Calculated properties

1. niobium oxytribromide (space group #12), constrained to the PaOBr3 lattice: r2SCAN+D3(BJ) (remark: doubtful) electron effective mass m* 4.14 m_0
2. O3ScY (space group #155): r2SCAN+rVV10 (remark: doubtful) electron effective mass m* 2.47 m_0
3. tin monoxide, freestanding sheet, -1.5% uniaxial strain along the shortest lattice vector: LDA (VWN) electron effective mass m* 0.92 m_0
4. GaInN8Y6 (space group #12), uniaxial strain ∥ [010]: -1.6%: DFT (LDA) (remark: doubtful) electron effective mass m* 0.31 m_0
5. Br4Na2Zn (space group #62): DFT (PBEsol) electron effective mass m* 0.35 m_0
6. hafnium titanate (space group #119), strained +2.25% in shear between [110] and [001]: DFT (PBE) (remark: doubtful: the cells may differ in a second way, such as a distortion that only some of them made, so their differences needn't come from the stated change) electron effective mass m* 1.01 m_0
7. HfO2PbS (space group #123): DFT (r2SCAN) electron effective mass m* 0.19 m_0
8. S3SeTeZn5 (space group #44), -1% (001) biaxial strain: DFT (PBEsol) electron effective mass m* 0.13 m_0
9. Li2NbO6Ta (space group #146), -2% (0001) biaxial strain: GLLB-SC (remark: doubtful: differences from other cells or methods may come from unequal k-meshes, smearings or other settings) electron effective mass m* 1.58 m_0
10. Ge6SSe3Te2 (space group #6): mBJ (remark: doubtful) electron effective mass m* 0.26 m_0
11. AlInO3 (space group #9), uniaxially strained by +3% along [010], zero transverse strain: PBE+D3 electron effective mass m* 0.37 m_0
12. Sn3GeSi2N8 (space group Pm), -0.75% biaxial strain in the (100) plane: DFT (LDA) electron effective mass m* 0.28 m_0
13. As3Ga3In2P2 (space group #8): DFT (PBEsol) electron effective mass m* 0.03 m_0
14. Na2Li3F5 (space group I4/mmm), -3% biaxial strain in the (001) plane: PW91 electron effective mass m* 0.83 m_0
15. CdMgTe2 (space group P3m1): DFT (PBE) electron effective mass m* 0.11 m_0
16. HfO6Si2 (space group #21), -0.8% (100) biaxial strain: DFT (PBEsol) electron effective mass m* 0.56 m_0
17. Mo2Se3Te (space group P3m1), +1.6% biaxial strain in the (0001) plane, other dimensions held: DFT (LDA) electron effective mass m* 0.71 m_0
18. BiH6KMg (space group #156): DFT (r2SCAN) electron effective mass m* 0.77 m_0
19. Y3In2Al3N8 (space group Cm), -1.6% biaxial strain in the (001) plane: PW91 (remark: doubtful) electron effective mass m* 0.49 m_0
20. Ba3ZrSn2O9 (space group P4/mmm): DFT (PBEsol) electron effective mass m* 0.23 m_0
21. S3Se5Sn4 (space group #8), uniaxially strained by +4.5% along [001], zero transverse strain: PBE+D3(BJ) (remark: doubtful) electron effective mass m* 0.45 m_0
22. tetragonal zirconia, 7.5 GPa: DFT (PBEsol) electron effective mass m* 0.72 m_0
23. zeta-niobium pentoxide: mBJ electron effective mass m* 1.35 m_0 [observed: Nb2O5 (α): electron mass 4 m_e (oxygen-deficient, n-type, Seebeck effect)]
24. GeO6Si2 (space group #21), -1.6% (001) biaxial strain: DFT (PBE) electron effective mass m* 0.54 m_0